DFT results

Task: estimate the ωB97M-V/C-PCM//B3LYP-D4 result for the aqueous cleavage of the Ti-N bond of TiF3-NHTi(OH)3 (a cluster model of the oxidised surface of a nitride of Ti) by HO2⁻ (keeping its O-O bond) (3 further explicit waters, etchant at 1 mol/L, a path on which the metal first binds the new group) (remark: this method missed its lab check; includes the metal's uptake of water; the metal may hold too few waters; forms with a further bridge, which can be much lower, were left out).
Answer: Gibbs energy of the third intermediate relative to the separated reactants (with the bond whole and a new group other than water on the metal, 25 °C) -178.4 kJ/mol, Gibbs energy of the fourth transition state relative to the separated reactants (Ti-N breaks, 25 °C) -160.8 kJ/mol and Gibbs energy of the product complex relative to the separated reactants (25 °C) -237.7 kJ/mol